DFT results

Within HSE06, as a correction to r²SCAN+rVV10, a (001)-oriented surface of Sr$_2$Ge (Pnma) (remark: about 0.5 eV less on a face of like energy) is found to have a HSE06 E$_{vac}$ − E$_{VBM}$ at the most stable surface of 2.44 eV and an EA (HSE06) of 1.70 eV.

NiNa$_2$H$_4$ (I4/mmm) was studied in r²SCAN, where its V/N equals 12 Å³ per atom.

Within r²SCAN, CuLaGe$_2$ (Cmcm) is found to have a crystallographic density D$_x$ of 7.18 g/cc, an E$_{compound}$ − E$_{competing}$ phases of -16 meV per atom, a cohesive energy (E$_{coh}$) of 4.57 eV atom⁻¹ and an electronic DOS g(E$_F$) of 0.27 per eV per atom.

Zr$_2$Ca$_3$O$_7$ (Cmcm) was studied in r²SCAN, where its crystallographic density D$_x$ equals 4.20 g/cc, its E$_{compound}$ − E$_{competing}$ phases equals 61 meV per atom and its cohesive energy (E$_{coh}$) equals 6.60 eV atom⁻¹.